Computed values

PBEsol on HSE06 geometries run on monoclinic ZrO2 [P21/c, No. 14], complex formed by Si at the Zr position and Si at the Zr position (SiZr–SiZr), charge +1, spin 1/2, about C1 symmetry, nucleus: Zr with 7 O at 2.05 to 2.26 Å, 2.21 Å from the atom with the most spin finished: quadrupolar coupling constant of ⁹¹Zr = -42.4 MHz, Voronoi spin population of the atom = -0.009 electrons
PBEsol on HSE06 geometries run on ordered Hf0.5Zr0.5O2 [Pc, No. 7], complex formed by C at the O position and C at the O position (CO–CO), polar orthorhombic phase, Hf and Zr in alternate (001) planes, charge +1, spin 1/2, on the O site with 2 Hf and 2 Zr at a mean 2.19 Å and the O site with 2 Hf and 2 Zr at a mean 2.19 Å, about C1 symmetry, nucleus: Zr with 6 O at 1.97 to 2.43 Å and 2 C at 2.28 to 2.32 Å, 2.28 Å from the atom with the most spin (remark: not checked against measurements; this charge is never the stable one) finished: quadrupolar coupling constant of ⁹¹Zr = 69.0 MHz